Computed values

- one N2 molecule on free-standing monolayer h-BN with a ten-atom hole (two fused rings) whose 8 rim atoms each carry one H, the relaxed defect's two sides differ, and one is called the upper: transition-state theory on rev-vdW-DF2 on r²SCAN+rVV10 geometries (remark: not checked against measurements; rough, by a factor of ten or more; no tunnelling) log10 k (through-sheet barrier-crossing rate k in s⁻¹ per opening, from gas at 1 bar, 25 °C) 3.2, log10 k (through-sheet barrier-crossing rate k in s⁻¹ per opening, from gas at 1 bar, 400 °C) 5.2
- a 3-atom Cu cluster on bare TiC(100), lowest form found, unreacted with the surface: DFT-PBEsol (remark: the same calculation in r2SCAN+rVV10 missed its lab check) −E_form per atom of the adsorbed cluster, relative to isolated adatoms (positive = stable) 0.61 eV, detachment energy of one atom to an isolated adatom 1.10 eV, E_form per atom (vs. bulk metal) 0.84 eV, mean adsorption energy per atom relative to free atoms (positive = exothermic) 3.24 eV